Simulation summary

Task: estimate the DD-r2SCANH+SOC result for Cl2 F2 K1 Rb1 (Cmcm).
Answer: calculated E_gap 6.84 eV

Task: estimate the rVV10 result for Hf1 Mo1 Se2 Te2 (P-6m2) (with the lattice vectors of TiMoSe2Te2).
Answer: calculated E_gap 0.00 eV

Task: estimate the HSE06 result for S1 Se2 Zn3 (P3m1).
Answer: calculated E_gap 2.46 eV

Q: What does DD-r2SCANH give for Mg1 Se1 (P42/mnm) (shear strain of +3.38% between the [001] and [110] directions)?
A: The calculated E_gap is 4.47 eV.
Experimentally, unstrained Mg1 Se1 (zincblende, F-43m) has a band gap of 4.0 eV.